{"formula": "amorphous InGaZnO_x (In/Ga/Zn molar ratio 10/1/1)", "case": "In atom (bonded to 6 O; 3.81 Å from the defect) at interstitial H (charge -1; as a hydroxyl; nearest metals In at 2.6 Å, Ga at 2.7 Å, In at 2.7 Å, In at 2.7 Å and In at 2.8 Å)", "xc": "LAK on r2SCAN geometries", "remark": "such values missed their lab check, which had only other elements; a learned potential made the glass; it may ionize in a larger cell; metals trap two of the electrons, and in HSE06 such forms are almost never as stable as charge +1", "quadrupole coupling C_Q of ¹¹⁵In [MHz]": 198}
{"formula": "a-InGaZnO4 model prepared by cooling at 270 K/ps", "case": "O atom (bonded to 1 In and 2 Ga; 3.84 Å from the defect) at an O vacancy holding one H (charge +1; as H on metal; the missing O was bonded to 1 In and 3 Zn; nearest metals Zn at 1.9 Å, Zn at 1.9 Å, Zn at 2.3 Å, In at 2.4 Å and Ga at 3.6 Å)", "xc": "LAK on r2SCAN geometries", "remark": "such values missed their lab check; a learned potential made the glass", "quadrupole coupling C_Q of ¹⁷O [MHz]": 5.18}